With HSE06, we obtain for tantalum oxide trifluoride (TaOF3) (P21, no. 4) a calculated smallest valence-to-conduction band separation at the same k-point of 6.14 eV.

With r²SCAN+D4, we obtain for H3O4I (R3c, no. 161) a density of 3.87 g/cc and an energy relative to competing phases of 7 meV per atom.

Calculations on RuKO3 (Fd-3m, no. 227) with r2SCAN yield a largest atomic magnetic moment of 1.37 Bohr magnetons, a saturation magnetization of 0.00 T and an energy gain of the FM state over the most stable alternative spin configuration of -132 meV per magnetic atom.

Calculations on Li3KS2 (Pmn21, no. 31) with r²SCAN+rVV10 yield a density of 1.94 g/cc, an energy relative to competing phases of 110 meV per atom and a cohesive energy of 3.36 eV per atom.

Calculations on AlGaMn4Mo2 (R-3m, no. 166) with r2SCAN yield a magnetization M of 1.35 μB/atom.

With r²SCANh, we obtain for PbGe2O6 (P-31m) an average volume per atom of 10.6 A^3/atom.

With HSE06, we obtain for LiRbCsI3 (Cmcm, no. 63) a calculated smallest valence-to-conduction band separation at the same k-point of 4.78 eV.

Calculations on Gd2NI3 (C2/m, no. 12) with r²SCAN+rVV10 yield a magnetization M of 0.00 μB/atom.